Simulation summary

| Formula | Space group | System | Method | Remark | Defect formation energy [eV] |
|---|---|---|---|---|---|
| Re2MoO9 | Cmmm | neutral O vacancy (site 3 of 4), 24-atom cell, from the pure elements | BLYP | doubtful: it includes the strain energy of another functional's geometry | 3.17 |
| TiNbAlC | P-6m2 | neutral He interstitial, 32-atom cell, from the pure elements | r2SCAN | - | 3.11 |
| Pt5AlP | P4/mmm | neutral Pt-on-Al antisite, 28-atom cell, from the pure elements | PET-OMat-S (machine-learned potential) | - | 3.04 |
| InGa2Al3N6 (indium gallium aluminum nitride) | P3m1 | neutral vacancy on the Ga sublattice (VGa) (site 2 of 2), supercell size: 36 atoms, reference: pure elements | SevenNet-l3i5 (machine-learned potential) | - | 6.91 |
| cadmium indium selenide (CdIn2Se4) | P-42m | neutral In on the Cd site (InCd), supercell size: 28 atoms, reference: pure elements | LDA | doubtful: it includes the strain energy of another functional's geometry | 0.62 |
| SnMg2SiN4 | Pc | neutral native Mg interstitial (Mg_i), supercell size: 32 atoms, reference: pure elements | r2SCAN+D3(BJ) | doubtful: it includes the strain energy of another functional's geometry | 3.20 |
| HfBaCCl | R3m | neutral vacancy on the Cl sublattice (VCl), supercell size: 28 atoms, reference: pure elements | PBE | - | 3.82 |
| HfTi3CN3 | R3m | neutral vacancy on the Ti sublattice (VTi) (site 1 of 3), referenced to the elemental phases, 32 atoms per supercell, biaxial ε_∥ = +4.5% in (0001) | r2SCAN | - | 3.08 |